Calculated properties

When a surface Ru atom (bonded to 9 Ru, and to C of the adsorbate; 0.1 Å above the adsorbate-free surface's top heavy atom; one of 2 alike) beside intact adsorbed CH2 on pristine ruthenium (0001) substrate (adsorbed at a surface density of 0.99 × 10¹⁴ per cm²) is calculated with PBEsol ΔSCF on r2SCAN+rVV10 geometries, the Ru 3d5/2 binding energy (referenced to the Fermi level, calibrated to one measured line) is 279.76 eV and the binding energy offset of the ruthenium 3d5/2 photoemission peak from the substrate's own peak is -0.23 eV.